Si(110):H (1 H per top Si), etch step (*Si)SiF3 + HF(g) → *SiH + SiF4(g) (HF breaking the last Si-Si back bond; once the site has reacted with 2 HF), simulation cell of 1.25 nm²
functional: r2SCAN+rVV10
remark: not checked against measurements; may include the relief of strain in an etched pit
reaction energy from separated reactants to separated products: -2.59 eV
reaction energy from separated reactants to adsorbed products: -2.83 eV
desorption energy of the gas-phase product: 0.23 eV

clean Mo(110), reaction Si(NCO)4 → Si(NCO)3* + NCO*, A = 1.12 nm² per cell
functional: optB88-vdW//r2SCAN+rVV10
remark: not checked against measurements
final-state energy with products adsorbed, relative to reactants at infinite separation: -4.23 eV

hydroxylated ZrO2(-111) in the monoclinic phase, with 4.5 bridging OH/nm², reaction O-H* + HfCp(NMe2)3 → O-Hf(C5H5)(NMe2)2* + HNMe2 (HfCp(NMe2)3 = (cyclopentadienyl)tris(dimethylamido)hafnium), A = 1.33 nm² per cell
functional: ωB97M-V//r2SCAN+rVV10
remark: not checked against measurements
final-state energy with products adsorbed, relative to reactants at infinite separation: -4.47 eV
reaction energy from the separated reactants to the separated products: -2.98 eV
product desorption energy: 1.49 eV

CH3C(C)OH* dissociation to CH2C(C)OH* + H* at the (211) surface of iridium
functional: rev-vdW-DF2
remark: not checked against measurements
reaction energy with each species adsorbed separately: -0.41 eV

clean Ru(0001), reaction CF3C2H4SH → C3H4F3S* + H* (by C-H scission), A = 1.01 nm² per cell
functional: optB88-vdW//r2SCAN+rVV10
remark: not checked against measurements
adsorbed-product state energy with respect to the isolated reactants (with annealing of the surface): -1.77 eV

amorphous SiO2 with 4.1 OH per nm², reaction O-H* + Ru(C6H6)(chd) → O-Ru(C6H6)(chd·H)* (Ru(C6H6)(chd) = (benzene)(1,3-cyclohexadiene)ruthenium) at a full inhibitor layer of bis(dimethylamino)dimethylsilane (bound by SiMe2(NMe2)2 + H* → SiC4H12N* + C2H7N; 2.1 per nm²), less one molecule per cell,, 1.45 nm² cell
functional: ωB97M-V//r2SCAN+rVV10
remark: not checked against measurements; one patch of a glass that a learned potential made; the reference layer relaxed to a lower form; the slab has a lower form
final-state energy with products adsorbed, relative to reactants at infinite separation: -0.50 eV

elementary step W(CH3)3* + * → W(CH3)2* + CH3* on tetragonal WSi2(112) with Si termination
functional: rev-vdW-DF2
remark: this method puts whole depositions too far uphill
reaction energy with each species adsorbed separately: -1.95 eV

amorphous Al2O3 surface bearing 7.2 OH groups per nm², reaction OH* + BuNH2 → C4H10N* + H2O (BuNH2 = butylamine), A = 1.11 nm² per cell
functional: rev-vdW-DF2//r2SCAN+rVV10
remark: not checked against measurements; one patch of a glass that a learned potential made; the slab has a lower form
final-state energy with products adsorbed, relative to reactants at infinite separation: -0.29 eV
reaction energy from the separated reactants to the separated products: 0.47 eV
overall energy change from isolated reactants to isolated products (with annealing of the surface): 0.32 eV
product desorption energy: 0.76 eV

amorphous CaMgSi2O6, reaction Ca-O + H2O → Ca-OH + H-O of one molecule with one Ca-O bond, at one 2.56 Å bond picked as typical, with the attacked Ca bonded to 7 O, and the leaving O to 1 Si, 1 Mg and 2 Ca at angles of 92°, 93° and 96° to the bond
functional: PBE0-D3(BJ) on r2SCAN+rVV10 geometries
remark: the same calculation in r2SCAN+rVV10 missed its lab check on reaction energies; a learned potential made the glass; other bonds change too; the search is unsure in glasses with a metal; the molecule falls apart with no barrier
energy change on reaction, starting from the free gas and the gas-free glass (negative when favoured): 0.26 eV

a-Y2Si2O7, reaction Y-O + H2O → Y-OH + H-O of one molecule with one Y-O bond, for a single typical 2.37 Å bond, target Y 7-fold coordinated by O, leaving O attached to 1 Si and 2 Y at 87° and 129° to the bond
functional: r2SCAN+rVV10
remark: this method missed its lab check on reaction energies; a learned potential made the glass; other bonds change too; the search is unsure in glasses with a metal; the attacked bond doesn't fully break
energy change on reaction, starting from the free gas and the gas-free glass (negative when favoured): -0.09 eV

CH3CH2C* dissociation to CH3CHC* + H* at the (111) surface of rhodium
functional: optB88-vdW//rev-vdW-DF2
remark: not checked against measurements
reaction energy with each species adsorbed separately: 0.18 eV

clean Pt(111), reaction Ru(PhEt)(Et-chd) → C16H21Ru* + H* (by C-H scission; Ru(PhEt)(Et-chd) = (1-ethyl-1,4-cyclohexadiene)(ethylbenzene)ruthenium), A = 1.07 nm² per cell
functional: rev-vdW-DF2//r2SCAN+rVV10
remark: not checked against measurements; its electronic state is in doubt
adsorbed-product state energy with respect to the isolated reactants (with annealing of the surface): -2.72 eV

clean Si(001)-2×1, strained by +3.0% in its plane, with its top layer of Bi, reaction 2 Bi (top layer) → Bi2(g) + a dimer vacancy (desorption of a group V dimer) at the two atoms of one dimer (bare Bi and bare Bi), A = 2.51 nm² per surface cell
functional: rev-vdW-DF2//r2SCAN+rVV10
remark: not checked against measurements; for the first to leave a perfect terrace; its electronic state is in doubt
reaction energy with products at infinite separation: 4.26 eV

Al(CH3)Br2* → AlBr2* + CH3* reaction on aluminum-terminated γ-TiAl(110)
functional: rev-vdW-DF2
remark: this method puts whole depositions too far uphill
reaction energy with each species adsorbed separately: 0.26 eV

amorphous HfO2 surface bearing 6.7 OH groups per nm², reaction O-[C6H11]* + MoCl5 → O-MoCl4* + [C6H11]Cl at a full inhibitor layer of 3-hexyne (bound by hexyne + H* → C6H11*; 2.5 per nm²), A = 1.19 nm² per cell
functional: r2SCAN+rVV10
remark: not checked against measurements; one patch of a glass that a learned potential made
final-state energy with products adsorbed, relative to reactants at infinite separation: -1.28 eV

reaction iPr-amd* → CH3CH(CH3)NC(CH2)NCH(CH3)CH3* + H* on Ni/Si-terminated NiSi(111), iPr-amd: N,N'-diisopropylacetamidinate
functional: RPBE//rev-vdW-DF2
remark: not checked against measurements
reaction energy with each species adsorbed separately: 0.14 eV

reaction TiCl4* + SiH3* → TiCl3* + SiH3Cl* on Si-terminated C49-TiSi2(021) (axes a < c < b)
functional: r2SCAN+rVV10//rev-vdW-DF2
remark: this method puts whole depositions too far uphill; the surface itself rearranges
reaction energy with each species adsorbed separately: -0.11 eV

reaction AlH(acac)* → Al(acac)* + H* on Al/Co-terminated CoAl(110), acac: acetylacetonate
functional: r2SCAN+rVV10//rev-vdW-DF2
remark: this method puts whole depositions too far uphill; the slab's lower magnetic state isn't used
reaction energy with each species adsorbed separately: -0.04 eV

elementary step SiH2Br* + * → SiH2* + Br* on NbSi2(10-12) with Si termination
functional: optB88-vdW//rev-vdW-DF2
remark: not checked against measurements
reaction energy with each species adsorbed separately: -0.60 eV

breakdown of CCCCC already adsorbed on Al/Rh-terminated RhAl(110) into CCC* and C2*
functional: optB88-vdW//rev-vdW-DF2
remark: not checked against measurements
reaction energy with each species adsorbed separately: 0.40 eV

clean Cu(111), reaction HfCp(NMe2)3 → C11H22HfN3* + H* (by C-H scission; HfCp(NMe2)3 = (cyclopentadienyl)tris(dimethylamido)hafnium) at a full inhibitor layer of CF3COOH (bound by CF3COOH → C2O2F3* + ½ H2; 6.1 per nm²), less one molecule per cell,, A = 1.48 nm² per cell
functional: r2SCAN+rVV10
remark: not checked against measurements; a product has no bond to the surface, and might desorb; the inhibitors move aside, over an unknown barrier
final-state energy with products adsorbed, relative to reactants at infinite separation: -1.54 eV

hydrogenated amorphous silicon nitride (SiN:H) with 20% H (modelled as Si44N62H26), reaction Si-N + NH3 → Si-NH2 + H-N of one molecule with one Si-N bond, mean over 3 typical bonds
functional: rev-vdW-DF2 on r2SCAN+rVV10 geometries
remark: the same calculation in r2SCAN+rVV10 missed its lab check on reaction energies; the glass is a bond-switching model; at some sites the attacked bond doesn't fully break
energy change on reaction, starting from the free gas and the gas-free glass (negative when favoured): 2.40 eV

dissociation of adsorbed cyclo[CH2CH2CH2CHCH] into cyclo[CH2CH2CHCHCH]* and H* on Al/Ir-terminated IrAl(110)
functional: optB88-vdW//rev-vdW-DF2
remark: not checked against measurements
reaction energy with each species adsorbed separately: -0.01 eV

a-Hf2Si2O5N2, reaction Hf-O + H2O → Hf-OH + H-O of one molecule with one Hf-O bond, at one 1.89 Å bond picked as typical, with the attacked Hf bonded to 3 O and 2 N, and the leaving O to 1 Si and 1 Hf at an angle of 157° to the bond
functional: r2SCAN+rVV10
remark: this method missed its lab check on reaction energies; a learned potential made the glass; the search is unsure in glasses with a metal; the attacked bond doesn't fully break
energy change on reaction, starting from the free gas and the gas-free glass (negative when favoured): 0.33 eV